DFT results

DD-PBE0 on HSE06 geometries run on HfZrO4 (Pc), La on Zr's site, polar orthorhombic phase, Hf and Zr in alternate (001) planes, charge 0, spin 1/2, about C1 symmetry, nucleus: La with 8 O at 2.30 to 2.94 Å, part of the defect, 2.32 Å from the atom with the most spin (remark: a lower, rearranged state exists) finished: net spin on the atom (in its Voronoi cell) = 0.032 electrons
r2SCAN run on monoclinic HfO2 (P21/c), C on O's site next to Sr on Hf's site, charge +4, at a 3-fold site of O, C1 symmetry, local vibrational mode: the 3rd highest of 4, mostly of atoms other than the defect's C (remark: its lab check passed, but had no case like this) finished: harmonic wavenumber = 1089 cm-1
RPBE//rev-vdW-DF2 run on elementary step Rh(CH2CHCH2)(CO)2* + O* → Rh(CO)2* + CH2CHCH2O* on Rh(111) (remark: the saddle is only one stage's, and another may be higher; DFT didn't follow the whole path) finished: activation barrier from the separately adsorbed reactants = 1.81 eV
spin-polarized r2SCAN+rVV10 on geometries relaxed without spin run on ferroelectric Pca2_1 Hf0.5Zr0.5O2(001) film sandwiched between Ti-terminated TiN(111) electrodes under short-circuit conditions, 8 cation planes thick, ordered alloy, rock-salt TiN strained to fit the film, abrupt single-domain model, polarization counted from cubic fluorite, with Ti in place of all the outermost cations at its top interface, polarized toward the top interface (remark: the same calculation in HSE06 missed its lab check; sensitive to spin; the film became distorted at an interface) finished: electron barrier (interface that the polarization points away from) = 0.86 eV, electron barrier (interface that the polarization points toward) = 0.65 eV, hole barrier (interface that the polarization points away from) = 3.75 eV, hole barrier (interface that the polarization points toward) = 3.96 eV
r2SCAN run on amorphous InGaZnO4 quenched at 3 K/ps, O atom (bonded to 1 In and 2 Ga; 3.71 Å from the defect) at interstitial H (charge -1; as H on metal; nearest metals Zn at 1.8 Å, In at 1.9 Å, Zn at 2.5 Å, In at 3.4 Å and Zn at 3.5 Å) (remark: not checked against measurements; a learned potential made the glass; usually not the lowest form at this charge; includes a lasting rearrangement of the glass; without the cell's charged background, about 0.2 eV higher per unit of positive charge; with the core hole its sign may differ) finished: initial-state O 1s binding-energy shift (relative to its element's mean in the defect-free film) = -0.30 eV, initial-state O 1s binding-energy shift (relative to the same atom without the defect) = 0.05 eV
DD-RSH-CAM run on 4H-SiC, F substitutional on C, site 2b, first coordination shell 4 × Si, average site–Si distance 1.88 Å (remark: a charge may not be stable) finished: zero phonon line (electron capture at charge +2) = 2.07 eV, relaxation energy (electron capture at charge +2) = 0.66 eV, mean phonon energy (electron capture at charge +2) = 41 meV, lower bound on the Huang Rhys factor (electron capture at charge +2) = 16.3, classical barrier to nonradiative capture (electron capture at charge +2) = 0.74 eV, emission peak if radiative (electron capture at charge +2) = 1.40 eV
RPBE run on H at the Σ3 (112) symmetric tilt boundary with a [1-10] tilt axis in fcc copper, solute coverage of 1.6 nm⁻² (remark: the same calculation in r2SCAN missed its lab check) finished: segregation energy from its most stable site in bulk Cu (negative if bound) (most stable site) = -0.05 eV
ωB97M-V//ωB97X-D3(BJ) run on the gas-phase dissociation BCl3(NMe3)⁻ (in loosely held pieces) → BCl2(NMe3)⁻ (as loosely held pieces) + Cl (remark: not checked against measurements; the ion is at best metastable; a dipole-bound anion wouldn't show in this basis) finished: dissociation energy at 0 K = 4.15 eV
transition-state theory on optB88-vdW//r2SCAN+rVV10 run on bare Mo(110) slab, Mo(CO)6 adsorbed on a full inhibitor layer of butylamine (bound by BuNH2 → C4H10N* + ½ H2; 5.9 per nm²), less one molecule per cell,, 1.54 nm² periodic slab, gas held at 10 Pa (remark: not checked against measurements; it binds more strongly between the inhibitors; its electronic state is in doubt; with estimated vibrations) finished: log10 of the equilibrium fractional coverage by the intact molecule, ignoring reactions (250 °C) = -7.0
r2SCAN+rVV10//rev-vdW-DF2 run on reaction TiF* + H* → Ti* + HF* on Si/Ti-terminated C54-TiSi2(131) (axes a < b < c) (remark: the same calculation in rev-vdW-DF2 missed its lab check; only an estimate, as no saddle converged) finished: activation barrier from the separately adsorbed reactants = 2.08 eV
r2SCAN+rVV10 run on GeH4 adsorbed on bare α-quartz SiO2(0001) with siloxane-bridge termination, intact molecule, surface coverage 0.70 nm^-2 finished: shortest nonbonded distance from adsorbate Ge to surface O = 3.29 Å, largest change in Ge-H bond length on adsorption = 0.003 Å
optB88-vdW//rev-vdW-DF2 run on the reaction Rh(C2H5)F3* → RhF3* + C2H5* on Al/Rh-terminated RhAl(110) (remark: this method puts whole depositions too far uphill) finished: reaction energy (each species adsorbed separately) = 1.34 eV